First-principles data

Formula & Case & Method & Remark & Result \\
\hline
a-In-Ga-Zn-O (In:Ga:Zn = 5:1:6) containing an H_i defect & average over sites & HISS + transition-state theory with r2SCAN prefactors & a learned potential made the glass; not checked against measurements; leaves out hops that are too fast for the theory, which lowers the mean & log10 of the intersite proton jump rate in Hz at 400 °C, lowest-barrier hop between O sites, charge state +1 8.3 \\
interstitial F in amorphous In-Ga oxide (In:Ga = 1:2) & mean over sites & HISS + transition-state theory with r2SCAN prefactors & a learned potential made the glass; not checked against measurements; a lower hop is often missed; one hop doesn't show how mobile it is & decimal logarithm of the per-second rate for F hopping to another site over the lowest barrier, charge -1, at 100 °C -2.6; decimal logarithm of the per-second rate for F hopping to another site over the lowest barrier, charge -1, at 250 °C 1.9; decimal logarithm of the per-second rate for F hopping to another site over the lowest barrier, charge -1, at 400 °C 4.3 \\